Calculated properties

Calculations on a cluster of 4 Mg atoms on α-cristobalite SiO₂(101) terminated by 2.4 OSi(CH3)3 and 2.4 OH groups per square nanometer (most stable isomer lying flat on the surface) with r2SCAN+rVV10 (remark: the flat form isn't level) yield a shortest Mg-Mg distance in the cluster of 3.05 Å, a d_min to surface H of 3.18 Å, a cluster charge by Bader (QTAIM) partitioning of 0.16 e, a net Hirshfeld spin moment of the cluster of 0.0 μB and an E_adh (vs. isolated cluster at its as-adsorbed geometry, positive if bound) of 0.36 eV.